DFT results

MgCdAgInS4 (Cm), +5.4% shear strain between [001] and [010]; HSE; calculated bandgap energy 1.54 eV